Q: What does r2SCAN give for B atom migration along the coincidence-matched Ir(111)/TiN(111) heterointerface with Ti-terminated TiN (matched at 16:13 surface cells, rotated by 13.9°, TiN strained by 0.8% and 0.8%) (remark: this method missed its lab check; an idealized interface)?
A: The interstitial B migration energy along [-101] is 2.33 eV and the interstitial B migration energy along [1-21] is 2.33 eV.

Q: What does r2SCAN give for B diffusion along the Σ19 (116)[1-10] symmetric tilt grain boundary in bcc Mo (remark: this method missed its lab check)?
A: The interstitial B migration energy along [1-10] is 1.37 eV.

Q: What does RPBE give for B diffusion along the Σ11 (113)[1-10] symmetric tilt grain boundary in fcc Ir (remark: the same calculation in r2SCAN missed its lab check)?
A: The interstitial B migration energy along [1-10] is 2.04 eV and the interstitial B migration energy along [33-2] is 2.45 eV.